First-principles data

| compound | case | functional | remark | solution energy (taking up corundum and giving off monoclinic HfO2) [eV per Al] | magnitude of the change on doping in the vacuum-level step [eV] |
|---|---|---|---|---|---|
| isolated slab with 6 metal-atom layers built from bulk P21/c HfO2 in the (111) orientation | Al-doped at the slab center, 2 Al on Hf sites and 1 oxygen vacancy per 49 Å², unpassivated | PBEsol on r2SCAN+rVV10 geometries | not checked against measurements | 1.479 | 0.44 |